We ran DFT (r2SCAN) on V2Pd9Zn (P4/mmm, tetragonal) and found that its mean Bader charge (V) is 1.30 e, its mean Bader charge (Pd) is -0.35 e and its mean Bader charge (Zn) is 0.53 e.
We ran DFT (r2SCAN) on PaUSbN2 (I4mm) and found that its states at the Fermi level per eV per atom of its element (N 2p) is 0.007.
When InGaTe3 (P21/c, monoclinic) is calculated with r2SCAN+rVV10, the field gradient Vzz (In) is 4.92 ×10²¹ V/m², the field gradient's asymmetry (In) is 0.99, the quadrupole coupling size (In) is 91.8 MHz, the highest NQR line (In) is 14.0 MHz, the field gradient Vzz (Ga) is 2.64 ×10²¹ V/m² and the field gradient's asymmetry (Ga) is 0.50.
When Rb2ReClF5 (I4mm, tetragonal) is calculated with DFT (r2SCAN), the electron density of states mass is 33 m_e, the effective density of conduction states at 300 K is 4.8e+21 per cm³, the distance to the next conduction band of its spin is 0.00 eV, the hole mass is 32 m_e, the hole density of states mass is 15 m_e and the effective density of valence states at 300 K is 1.5e+21 per cm³.
We ran DFT (r2SCAN) on Nb3Mo2Rh (Cmmm, orthorhombic) and found that its interband ε2 (0.5 eV) is 105, its interband ε2 (0.75 eV) is 70, its interband ε2 (1 eV) is 61, its interband ε2 (1.25 eV) is 56, its interband ε2 (1.5 eV) is 59 and its interband ε2 (2 eV) is 39.
We ran DFT (r2SCAN) on Ca3Ta2O8 (Cmce, orthorhombic) and found that its hole mass (along b) is 3.0 m_e, its hole mass (along c) is 7.5 m_e and its hole mass (along a) is 8.2 m_e.
We ran DFT (r2SCAN) on Sc3HfIn4 (Pmma) and found that its magnetisation is 0.17 T and its spin polarisation at Fermi level is 43 %.
We ran DFT (r2SCAN) on Sr2Ca(BO3)2 (C2/m) and found that its quadrupole coupling size (Ca) is 2.71 MHz, its highest NQR line (Ca) is 0.576 MHz, its field gradient Vzz (B) is 2.69 ×10²¹ V/m², its field gradient's asymmetry (B) is 0.09, its quadrupole coupling size (B) is 2.64 MHz and its highest NQR line (B) is 1.32 MHz.
When Ba2ErNpS6 (P21/c, monoclinic) is calculated with r2SCAN+rVV10, the net moment without 4f moments is 0.00 μB per formula unit.
When Ba3ScP3 (Pnma) is calculated with r2SCAN+rVV10, the nearest neighbours (Sc–P) is 2.56 Å and the nearest neighbours (Ba–P) is 3.18 Å.
When Hf4Ru3Rh (I4/mmm, tetragonal) is calculated with DFT (r2SCAN), the field gradient Vzz (Hf) is -1.16 ×10²¹ V/m², the field gradient's asymmetry (Hf) is 0.38, the quadrupole coupling size (Hf) is 94.4 MHz, the highest NQR line (Hf) is 19.9 MHz, the field gradient Vzz (Rh) is 0.13 ×10²¹ V/m² and the field gradient's asymmetry (Rh) is 0.00.
When Nb2Ru5SiB2 (P4/mbm, tetragonal) is calculated with DFT (r2SCAN), the reflectance (450 nm) is 52 %, the reflectance (550 nm) is 55 %, the reflectance (633 nm) is 54 % and the reflectance (650 nm) is 54 %.